Simulation summary

According to LAK on r²SCAN geometries, a Ga atom (neighbours O at 1.79, 1.81 and 1.86 Å; nearest metal Ga at 2.78 Å; 1.91 Å from the defect) at an O vacancy (charge +1; the missing O was bonded to 2 Ga and 1 Zn; nearest metals Ga at 1.9 Å, Zn at 1.9 Å, Ga at 1.9 Å, Ga at 3.1 Å and Ga at 3.3 Å) in amorphous InGaZnO_x (In/Ga/Zn molar ratio 1/2/1) (remark: a learned potential made the glass; the structure isn't a minimum in HSE06; this form is never the stable one in HSE06) has a net s spin on the atom (in its PAW sphere) of 0.026 electrons, a net p spin on the atom (in its PAW sphere) of 0.045 electrons and a net d spin on the atom (in its PAW sphere) of 0.008 electrons.